{"formula": "O interstitial near the amorphous HfO2/amorphous InGa3Zn2O8 interface", "case": "0.1 Å into amorphous HfO2 from interface 2, bonded to 1 In + 2 O at charge +2 and to 2 Ga + 1 In + 1 Zn at charge -2", "xc": "TASK", "remark": "one site in one model; one charge is only metastable; the glass itself may hold the carrier; the defect moves or rebonds away from this site; its depth differs with its charge; the same calculation in HSE06 missed its lab check", "+2/+1 trap level above the valence band edge of amorphous InGa3Zn2O8 [eV]": -0.61, "+1/0 trap level above the valence band edge of amorphous InGa3Zn2O8 [eV]": -0.01}